Simulation summary

CsCl-type RuAl(110) / 4 atomic planes of bcc Mo(110) / CsCl-type RuAl(110) junction, listed bottom to top, 2:4:2 surface-cell match, strain ≤ 3.5%, close-packed rows parallel | DFT (r2SCAN) (remark: an idealized interface) | net Bader charge per area of the lower RuAl -0.6 e/nm² | net Bader charge per area of the Mo 1.3 e/nm² | net Bader charge per area of the upper RuAl -0.6 e/nm²